DFT results

Cl on O's site in amorphous In-Ga oxide (In:Ga = 1:5), at an O site originally bonded to Ga at 1.87 Å, Ga at 1.91 Å, Ga at 1.92 Å by r2SCAN meta-GGA (remark: a learned potential made the glass; not checked against measurements; one site in one model; includes a lasting rearrangement of the glass) -> O vacancy filling energy relative to ½Cl₂ (q = 0 empty, q = +1 filled, E_F at the CBM, negative if exothermic) -2.17 eV, O vacancy filling energy relative to ½Cl₂ (q = +2 empty, q = +1 filled, E_F at the CBM, negative if exothermic) -1.49 eV
F on O's site in amorphous Ga-Zn oxide (Ga:Zn = 1:5), at an O site originally bonded to Zn at 1.82 Å, Zn at 2.05 Å, Zn at 2.12 Å, Zn at 2.18 Å by HSE06 (relaxed in HSE06) (remark: a learned potential made the glass; not checked against measurements; one site in one model) -> O vacancy filling energy relative to ½F₂ (q = 0 empty, q = +1 filled, E_F at the CBM, negative if exothermic) -4.19 eV